Simulation summary

compound, symmetry, case, theory, remark, total magnetic moment per cell [μB], largest atomic spin magnetic moment [μB]
BBrN2Sr2, "R-3m, #166", "neutral Sr monovacancy (VSr), 24-site supercell", LDA, -, 2, 0.202
InO3Sc, "R32, #155", "neutral In monovacancy (VIn), 40-site supercell", PBEsol, -, 2.998, 0.401
Ba2MnO3, "C2/c, #15", "neutral Mn monovacancy (VMn), 24-site supercell", r²SCAN+rVV10, not the ground state, 13, 3.647
Sn3SeTe2, P-3m1, "Cl substituting for Se, 1 in 4", r²SCAN, "doubtful: the moment doesn't fit the electron count, so bands are partly filled on this k-mesh", 0.555, 0.035
Si7Sn, "Cmm2, #35", "neutral Cu interstitial (Cu_i), 24-site supercell", HSEsol, doubtful, 0.007, 0.000
15R-SZn, -, "Bi-for-S substitution (BiS) (site 4 of 5), substitution level 1/20", r²SCAN+rVV10, "doubtful: the moment doesn't fit the electron count, so bands are partly filled on this k-mesh", 0.778, 0.137
Ba2O9SrTi3, "Pmm2, #25", "neutral Ba monovacancy (VBa), 30-site supercell", PBE, "doubtful: the moment doesn't fit the electron count, so bands are partly filled on this k-mesh", 0.569, 0.091
W2Mo2S5Se3, P3m1, "neutral Mo vacancy (site 2 of 2), 36-atom cell", rVV10, doubtful, 0.159, 0.047
Al2AsSb, "P3m1, #156", "neutral Sb monovacancy (VSb), 36-site supercell", HSE06, doubtful, 0.244, 0.015
F4MnNi, "Cmmm, #65", "neutral Mn on the Ni site (MnNi), 24-site supercell", RPBE, -, 8.999, 4.519
Ba2CuO4Sc, "P4/mmm, #123", "neutral interstitial Sc (Sc_i), 32-site supercell", PBE, -, 1, 0.404
nitratine (NaNO3), R-3c, "Cd substituting for Na, 1 in 8", PBEsol, "doubtful: the moment doesn't fit the electron count, so bands are partly filled on this k-mesh", 0.777, 0.059